Simulation summary

compound; space group; system; method; remark; result
Ag2HgSnSe4; Pmn21; Hg on Sn's site, in the growth that favours it most; r2SCAN+rVV10 with HSE06 band edges; -; formation energy with Fermi level in mid gap 1.32 eV
MoS2 monolayer with an amorphous AlN0.14O1.29 overlayer; -; -; r2SCAN meta-GGA; "a learned potential made the glass; this method failed its lab check"; "insulator density 3.122 g/cm³; insulator's optical permittivity 2.936"
WNiP2; P63/mmc; -; r2SCAN + spin-orbit coupling; The undoped crystal's own electrons and holes change the coefficient by 10 μV/K or more up to 10²¹ per cm³ at 300 K, up to 10²¹ at 600 K and up to 10²¹ at 900 K, and the second set's often at heavier doping and lower temperature too. Those values, of which some even have their sign reversed, hang on the overlap, and on giving electrons and holes the same relaxation time. r2SCAN can close a real gap. HSE06 gives these bands no gap; "undoped Seebeck coefficient with scattering by density of states (300 K) 3 μV/K; undoped Seebeck coefficient with scattering by density of states (600 K) 8 μV/K"
AgCa5; C2/m, #12; -; r2SCAN meta-GGA; -; resistivity times mean free path along worst axis 34.1 ×10⁻¹⁶ Ω m²
FeSc2Si2; Immm, #71; -; r2SCAN meta-GGA; -; "Curie Weiss temperature -301 K; fastest magnon speed 72 km/s"
CdO3Pb; Pnma, #62; hole-type charge carriers; r2SCAN + spin-orbit coupling; The undoped crystal's own electrons and holes change the coefficient by 10 μV/K or more up to 10¹⁹ per cm³ at 300 K, up to 10²⁰ at 600 K and up to 10²¹ at 900 K, and the second set's often at heavier doping and lower temperature too. Those values, of which some even have their sign reversed, hang on the gap, and on giving electrons and holes the same relaxation time. r2SCAN usually makes a gap too narrow; Seebeck coefficient at 600 K (doping 1e+20 per cm³) 123 μV/K
B3CrMn; Cmcm, #63; -; r2SCAN + spin-orbit coupling; -; "magnetic anisotropy constant 0.59 MJ/m³; magnetic anisotropy energy 0.073 meV per magnetic atom"
Al2Cu2S3Te; C2, #5; hole-type charge carriers; HSE06 + spin-orbit coupling; -; "Seebeck coefficient at 300 K (doping 1e+18 per cm³) 558 μV/K; Seebeck coefficient at 300 K (doping 1e+19 per cm³) 368 μV/K; Seebeck coefficient at 300 K (doping 1e+20 per cm³) 219 μV/K; Seebeck coefficient at 300 K (doping 1e+21 per cm³) 110 μV/K"
BiLuO3; C2/c, #15; O_{i}, growth conditions giving the lowest defect formation energy; r2SCAN with HSE06 band edges; -; formation energy with Fermi level at valence band top (charge +2) -0.04 eV
Ba2H3I; P-3m1, #164; -; r2SCAN meta-GGA; -; hole polaron mass 0.80 m_e
S3Sb2; P21/c, #14; hole-type charge carriers; r2SCAN + spin-orbit coupling; -; highest power factor over relaxation time (900 K) 31 ×10¹⁰ W/(m K² s)
BiGaO6Sr2; I4/m, #87; -; HSE06 + spin-orbit coupling; -; "undoped conductivity over relaxation time (a, 900 K) 0.00017 ×10¹⁸ per Ω m s; undoped conductivity over relaxation time (c, 900 K) 0.00022 ×10¹⁸ per Ω m s"
Ir5Zn2GeB2; P4/mbm; -; r2SCAN meta-GGA; -; field gradient's asymmetry (B) 0.47
C22H28Br2N4O2PtS2; P-1, #2; -; r2SCAN+rVV10 shifted to the HSE06 gap; -; onset of direct absorption at 10 per μm 4.38 eV
SSe2; P21, #4; -; HSE06 + spin-orbit coupling; -; undoped Seebeck coefficient with scattering by density of states (900 K) 354 μV/K
NbP(001) (I41md)/Pt(111) (Fm-3m) junction; -; -; r2SCAN+rVV10; the work of separation and contact potential missed their lab checks; "work of separation 4.03 J/m²; contact potential -1.26 eV"